DFT results

crystal & space group & functional & remark & formation enthalpy [eV/atom] \\
\hline
AlPS$_2$Se$_2$ & #5 & RPA@r2SCAN & - & -0.64 \\
Rb$_4$Li$_4$TeSe$_3$ & #107 & mBEEF & - & -1.30 \\
In2Ga2Al2SbAs5 & P1 & r2SCAN meta-GGA & - & -0.44 \\
HgGa$_4$P$_4$Se & #160 & r2SCAN meta-GGA & - & -0.45 \\
Ca$_3$NbO$_4$ & #13 & GGA-PBEsol & - & -2.64 \\
Sn2PtS3Te3 & P3m1 & r2SCAN meta-GGA & doubtful: it includes the strain energy of another functional's geometry & -0.28 \\
Sr$_4$Mg$_2$Sb$_3$As & #8 & PET-OMat-S (machine-learned potential) & - & -0.95 \\
Sr2HgP2 & I4/mmm & PBEsol+D3 & - & -0.81 \\
Ti$_3$Zn$_6$Si$_2$Ge & #12 & r2SCAN meta-GGA & - & -0.32 \\
Cu5Ag & P-6m2 & PET-OMAD-S (machine-learned potential) & - & 0.09 \\
HgMn$_4$S$_2$Te$_3$ & #160 & r2SCAN+rVV10 & not the ground state; doubtful: it includes the strain energy of another functional's geometry & -0.61 \\
ScInN$_2$ & #59 & SCAN & doubtful: it includes the strain energy of another functional's geometry & -1.04 \\
ScHfZr$_2$N & #123 & optB88-vdW & doubtful: it includes the strain energy of another functional's geometry & -0.79 \\
Zn3CdAs4O14 & P1 & r2SCAN meta-GGA & - & -1.46 \\
In$_4$GaAsSb$_4$ & #160 & rMS-RPBEl & - & -0.12 \\
K4BrCl3 & Imm2 & GGA-PBEsol & - & -1.91 \\